gas-phase dissociation SiMe2(NMe2)⁻ → SiMe2 + NMe2⁻; ωB97M-V//ωB97X-D3(BJ) (remark: not checked against measurements); dissociation energy at 0 K 3.21 eV